RPBE//r2SCAN+rVV10 run on otherwise clean Si0.5Ge0.5(001)(2×1), reaction H* + H* → H2(g) (recombinative desorption) at the two atoms of one dimer (Si-H and Si-H), 2.46 nm² surface cell (remark: r2SCAN+rVV10 missed its lab check on barriers; one random arrangement of the alloy) finished: E_act = 2.30 eV, energy barrier of the reverse surface reaction, from adsorbed products = 0.70 eV